Computed values

| Compound | System | Functional | Remark | Initial-state O 1s core-level binding energy shift relative to the O average in the defect-free film [eV] | O 1s BE shift (initial state only, same atom, defective minus pristine) [eV] |
|---|---|---|---|---|---|
| amorphous InGaZnO4 (cooled at 3 K/ps) | O atom (bonded to 1 In and 3 Zn; 3.76 Å from the defect) at interstitial H (charge -1; as a hydroxyl; nearest metals Ga at 2.4 Å, In at 2.5 Å, Zn at 2.6 Å, In at 2.6 Å and Ga at 3.5 Å) | DFT-r2SCAN | not checked against measurements; a learned potential made the glass; metals trap two of the electrons, and in HSE06 such forms are almost never as stable as charge +1; includes a lasting rearrangement of the glass; without the cell's charged background, about 0.2 eV higher per unit of positive charge; with the core hole its sign may differ | -0.08 | 0.22 |